Computed values

formula, symmetry, functional, theoretical E_g [eV]
trigonal OSe3Th2, "P-3m1, trigonal", HSE06, 2.77